Simulation summary

Within DFT (PBEsol), HfZrGe2 (space group P4/mmm) (remark: without LO-TO splitting) is found to have a highest zone-center phonon of 255 cm⁻¹.
Hf5Te (space group C2/m) was studied in HSE06 hybrid DFT, where its volume equals 22.4 Å³ per atom.
In2AlP2As (space group P3m1) (-3% biaxial strain in the (0001) plane) was studied in r2SCAN meta-GGA, where its volume equals 23.7 Å³ per atom.
gadolinium indate (space group R-3c) was studied in HSE06 hybrid DFT, where its largest spin moment on one atom equals 6.921 μB.
Mg2AgInSe4 (space group I-42m) (biaxially strained by +1.5% in the (100) plane, cell otherwise fixed) was studied in r2SCAN meta-GGA, where its energy relative to the unstrained cell equals 3.884 meV/atom and its mean in-plane stress, positive in tension equals 1.478 GPa.
Within r2SCAN meta-GGA, Pb2AuI7 (space group P-1) is found to have a lattice constant a of 4.641 Å, a lattice constant b of 7.678 Å, a lattice constant c of 12.46 Å, a density of 6.075 g/cm³, a mean distance to the nearest neighbour of 2.927 Å and a mean distance from Pb to its 8 nearest neighbours of 3.447 Å.
Within HSE06 hybrid DFT, Rh3Zn2Sb (space group P-3m1) is found to have a volume of 14.4 Å³ per atom.
TaTiWSi6 (space group Fmm2) was studied in HSE06 hybrid DFT, where its density of states within about 0.2 eV of the Fermi level equals 0.194 states/eV per atom.
Within r²SCAN+D4, Si2SeS3 (space group P21) is found to have a volume of 24.1 Å³ per atom.
Within MS2, PdCuIn2 (space group P4/mmm) is found to have a calculated band gap of 0.00 eV.
RbMgN3O6 (space group R3) was studied in DFT-LDA (remark: doubtful), where its hole mass (harmonic mean over directions) equals 3.487 m_e.
Within B3PW91, CdHg3ZnSe5 (space group Imm2) (under 4 GPa) is found to have a calculated band gap of 0.90 eV.
Pb3CGe2 (space group I-4m2) was studied in DFT-LDA (remark: without LO-TO splitting), where its highest zone-center phonon equals 426 cm⁻¹.
Ta3Zr3CN2 (space group P3m1) was studied in DFT (PBEsol), where its lowest optical phonon at the zone centre (negative if imaginary) equals 31.55 cm⁻¹, its resistivity from phonons at 300 K (in the basal plane) equals 83.65 μΩ cm, its resistivity from phonons at 300 K (along c) equals 102.0 μΩ cm, its electron-phonon coupling constant λ equals 0.692 and its electrons' mean free path at 300 K equals 2.902 nm.
Within r2SCAN meta-GGA, CoIn4 (space group Ccce) (lattice parameters set to CoSn4 values) (remark: doubtful) is found to have a magnetic moment of 0.22 μB per atom.
Within r²SCAN+D3(BJ), Ta3S2 (space group I4/mmm) is found to have a formation energy of -0.80 eV per atom.